Computed values

## B4 zinc(II) oxide, nearest-neighbor $\mathrm{Ag_{Zn}}$–$\mathrm{Si_{Zn}}$ pair, charge +2, spin 1/2, about C1 symmetry, nucleus: Zn with 4 O at 1.94 to 2.13 Å, 3.39 Å from the atom with the most spin
PBEsol on HSE06 geometries results
remark: the isotropic part lacks core polarization
a$_{iso}$(⁶⁷Zn): -6.09 MHz
axial hyperfine parameter b(⁶⁷Zn) (where A∥ = a + 2b): -1.37 MHz